Simulation summary

With MACE-MPA-0 (machine-learned potential), we obtain for LiAgSe in P4/nmm (+2% biaxial strain in the (001) plane, other dimensions held) a strain energy of 4.378 meV atom⁻¹ and a mean in-plane stress σ_∥ (positive = tensile) of 1.777 GPa.
With PET-OMat-S (machine-learned potential), we obtain for orthorhombic HfZr2TiO8 in C222 (-3% biaxial strain in the (001) plane, other dimensions held) a strain energy of 30.08 meV atom⁻¹ and a mean in-plane stress σ_∥ (positive = tensile) of -12.33 GPa.
Calculations on pre-perovskite PbTiO3 (-1.5% biaxial strain in the (001) plane) with PET-MAD-S 1.6 (machine-learned potential) yield a strain energy of 2.027 meV atom⁻¹ and a mean in-plane stress σ_∥ (positive = tensile) of -1.512 GPa.
Calculations on an ultrathin sheet of ZnCdP2S6 (-2% biaxial strain in its plane) with PET-OMat-S (machine-learned potential) yield a strain energy of 6.894 meV atom⁻¹ and an average in-plane stress (tensile positive) of -1.761 N/m.
With SevenNet-l3i5 (machine-learned potential), we obtain for tetragonal Mn3CoNi8 in P4/mmm (+2.25% shear strain between [001] and [100]) a strain energy of 1.939 meV atom⁻¹ and a shearing stress of 2.454 GPa.
With Stillinger-Weber (force field), we obtain for zinc-blende CdS (-0.5% biaxial strain in the (110) plane) a strain energy of 0.523 meV atom⁻¹ and a mean in-plane stress σ_∥ (positive = tensile) of -0.678 GPa.
Calculations on tetragonal ScGaN2 in P4/mmm (+0.5% biaxial strain in the (100) plane) with DFT (PBE) yield a strain energy of 0.677 meV atom⁻¹ and a mean in-plane stress σ_∥ (positive = tensile) of 2.153 GPa.
With GFN1-xTB (tight binding), we obtain for monoclinic In3AlN4 in C2/m (+2% uniaxial strain along [010], other dimensions held) a strain energy of 3.459 meV atom⁻¹ and a longitudinal stress in uniaxial tension (+) or compression (−) of 4.007 GPa.
Calculations on an ultrathin sheet of HfZrS4 (+3.6% uniaxial strain along a shortest lattice vector, other dimensions held) with DFT (PBE) yield a strain energy of 11.39 meV atom⁻¹ and a 2D uniaxial stress σ (positive in tension) of 2.529 N/m.
Calculations on In3P2As in C222 (+1.5% uniaxial strain along [010], other dimensions held) with DFT (PBE) yield a strain energy of 1.504 meV atom⁻¹ and a longitudinal stress in uniaxial tension (+) or compression (−) of 1.119 GPa.
Calculations on monoclinic MnFe3Ni4 in P2/m (+1.5% biaxial strain in the (001) plane) with MEAM (force field) yield a strain energy of 4.769 meV atom⁻¹ and a mean in-plane stress σ_∥ (positive = tensile) of 4.254 GPa.
Calculations on trigonal PdAuSn2 in P-3m1 (-0.75% uniaxial strain along [0001]) with PET-OMat-S (machine-learned potential) yield a strain energy of 0.273 meV atom⁻¹ and a longitudinal stress in uniaxial tension (+) or compression (−) of -0.564 GPa.
Calculations on theta-Al2O3 in C2/m (-1% biaxial strain in the (001) plane) with rigid-ion Morse (force field) yield a strain energy of 1.679 meV atom⁻¹ and a mean in-plane stress σ_∥ (positive = tensile) of -3.034 GPa.
With DFT (PBE), we obtain for orthorhombic SnSi3 in Pmma (+3% uniaxial strain along [010]) (remark: doubtful) a strain energy of 5.906 meV atom⁻¹.
Calculations on an ultrathin sheet of NbOBrI (+3% biaxial strain in its plane) with rVV10 yield a strain energy of 14.81 meV atom⁻¹ and an average in-plane stress (tensile positive) of 2.096 N/m.
With MACE-MPA-0 (machine-learned potential), we obtain for monoclinic Hf2Ta3NbC6 in Pm (-1% biaxial strain in the (001) plane) a strain energy of 4.846 meV atom⁻¹ and a mean in-plane stress σ_∥ (positive = tensile) of -6.804 GPa.
With DFT (PBEsol), we obtain for rhombohedral MgScAlO4 in R3m (-1.6% uniaxial strain along [11-20]) a strain energy of 1.849 meV atom⁻¹ and a longitudinal stress in uniaxial tension (+) or compression (−) of -3.300 GPa.
With GFN1-xTB (tight binding), we obtain for tetragonal LiAg3Cl2Br2 in P4mm (-2% uniaxial strain along [100]) a strain energy of 0.515 meV atom⁻¹ and a longitudinal stress in uniaxial tension (+) or compression (−) of -0.355 GPa.
Calculations on rhombohedral Ta6NbC7 in R-3m (+2% biaxial strain in the (0001) plane, other dimensions held) with PET-MAD-S 1.6 (machine-learned potential) yield a strain energy of 15.11 meV atom⁻¹ and a mean in-plane stress σ_∥ (positive = tensile) of 10.62 GPa.
Calculations on Pb3ZrTi2O9 in P4mm (+2% biaxial strain in the (001) plane, other dimensions held) with SevenNet-l3i5 (machine-learned potential) (remark: doubtful: it relaxed to a cell whose proportions differ from the given one's by over 8%) yield a strain energy of 8.613 meV atom⁻¹ and a mean in-plane stress σ_∥ (positive = tensile) of 4.536 GPa.
Calculations on an ultrathin sheet of CaCl2 (+1.2% biaxial strain in its plane) with r2SCAN meta-GGA yield a strain energy of 0.917 meV atom⁻¹ and an average in-plane stress (tensile positive) of 0.380 N/m.
With MACE-MPA-0 (machine-learned potential), we obtain for hexagonal ScTaN2 in P6_3/mmc (+0.75% shear strain between [11-20] and [0001]) a strain energy of 0.356 meV atom⁻¹ and a shearing stress of 1.400 GPa.
Calculations on tetragonal WMoO6 in P4mm (-1.2% biaxial strain in the (001) plane) with PET-OMat-S (machine-learned potential) yield a strain energy of 5.386 meV atom⁻¹ and a mean in-plane stress σ_∥ (positive = tensile) of -5.008 GPa.
Calculations on rhombohedral AuIn2Sn2Sb in R3m (+2.4% biaxial strain in the (0001) plane, other dimensions held) with r2SCAN meta-GGA (remark: doubtful) yield a strain energy of 7.867 meV atom⁻¹.
Calculations on α-quartz SiO2 (+3.6% biaxial strain in the (0001) plane, other dimensions held) with non-SCC DFTB (tight binding) yield a strain energy of 7.130 meV atom⁻¹ and a mean in-plane stress σ_∥ (positive = tensile) of 2.729 GPa.
Calculations on InGaSSe in R3m (+3% uniaxial strain along [11-20], other dimensions held) with MACE-MPA-0+D3(BJ) (machine-learned potential) yield a strain energy of 5.886 meV atom⁻¹ and a longitudinal stress in uniaxial tension (+) or compression (−) of 2.327 GPa.
With PET-MAD-S 1.6 (machine-learned potential), we obtain for rhombohedral Pb2SeTe in R-3m (-1% biaxial strain in the (0001) plane) a strain energy of 1.033 meV atom⁻¹ and a mean in-plane stress σ_∥ (positive = tensile) of -0.514 GPa.
Calculations on monoclinic Na2Cu4S3 in C2/m (-1.2% biaxial strain in the (010) plane) with r2SCAN meta-GGA yield a strain energy of 1.409 meV atom⁻¹ and a mean in-plane stress σ_∥ (positive = tensile) of -1.220 GPa.
With DFT (PBEsol), we obtain for an ultrathin sheet of InS (+0.8% uniaxial strain in its plane, at right angles to a shortest lattice vector) a strain energy of 0.330 meV atom⁻¹ and a 2D uniaxial stress σ (positive in tension) of 0.458 N/m.
Calculations on monoclinic Li3Cu4NbO8 in C2/m (+2.4% uniaxial strain along [001], other dimensions held) with MACE-MPA-0 (machine-learned potential) yield a strain energy of 2.993 meV atom⁻¹ and a longitudinal stress in uniaxial tension (+) or compression (−) of 3.788 GPa.
Calculations on monoclinic Ni4Hg3Sn3 in P2/m (+0.75% biaxial strain in the (001) plane) with PET-OMat-S (machine-learned potential) yield a strain energy of 0.849 meV atom⁻¹ and a mean in-plane stress σ_∥ (positive = tensile) of 0.978 GPa.
With PET-OMAD-S (machine-learned potential), we obtain for B11 ZrAg in P4/nmm (-1.5% biaxial strain in the (100) plane, other dimensions held) a strain energy of 6.473 meV atom⁻¹ and a mean in-plane stress σ_∥ (positive = tensile) of -3.723 GPa.